Calculations on Sc2Mn3Fe (R-3m) with r2SCAN meta-GGA (remark: doubtful) yield a formation energy per atom of 0.06 eV atom⁻¹.
With r2SCAN meta-GGA, we obtain for B$_4$NP$_2$As (No. 8) a formation energy per atom of -0.26 eV atom⁻¹.
Calculations on WRu3Cu2 (P4/mmm) with r2SCAN meta-GGA yield a formation energy per atom of 0.31 eV atom⁻¹.
With r2SCAN meta-GGA, we obtain for SrGaP (P3m1) a formation energy per atom of -0.81 eV atom⁻¹.
With r2SCAN+SOC, we obtain for In$_7$P$_6$Sb (No. 160) (remark: doubtful: it includes the strain energy of another functional's geometry) a formation energy per atom of -0.33 eV atom⁻¹.
With optB88-vdW, we obtain for Zn2Ni3As (R-3m) a formation energy per atom of -0.14 eV atom⁻¹.
With rMS-RPBEl, we obtain for Sc$_3$Mo (No. 71) a formation energy per atom of 0.22 eV atom⁻¹.
With revTPSS, we obtain for Sr$_2$Sn$_4$TeS$_5$ (No. 5) (remark: doubtful: it includes the strain energy of another functional's geometry) a formation energy per atom of -0.97 eV atom⁻¹.
With r2SCAN+rVV10, we obtain for MoNi3 (Pmmm) a formation energy per atom of 0.04 eV atom⁻¹.
With SOGGA, we obtain for Sr$_2$ScTaO$_6$ (No. 123) a formation energy per atom of -3.20 eV atom⁻¹.
With rev-vdW-DF2, we obtain for Rb$_4$Se$_3$S (No. 156) a formation energy per atom of -0.98 eV atom⁻¹.
Calculations on InTi$_2$Mo (No. 123) with vdW-DF3-opt2 yield a formation energy per atom of -0.26 eV atom⁻¹.
With RPA@r2SCAN, we obtain for ZrRh2Ni (P4/mmm) a formation energy per atom of -0.62 eV atom⁻¹.
Calculations on InAl$_2$P$_2$Bi (No. 119) with r2SCAN meta-GGA yield a formation energy per atom of -0.30 eV atom⁻¹.
Calculations on ScInN$_2$ (No. 59) with r2SCAN+rVV10 (remark: doubtful: it includes the strain energy of another functional's geometry) yield a formation energy per atom of -1.14 eV atom⁻¹.
With BLYP, we obtain for CaPtGa$_6$ (No. 123) (remark: doubtful: it includes the strain energy of another functional's geometry) a formation energy per atom of -0.36 eV atom⁻¹.